DFT results

We ran r2SCAN with HSE06 band edges on Ge on P's site in marcasite-type RuP2 (Pnnm) (in the growth that favours it most) and found that its formation energy with the Fermi level at midgap is 0.85 eV.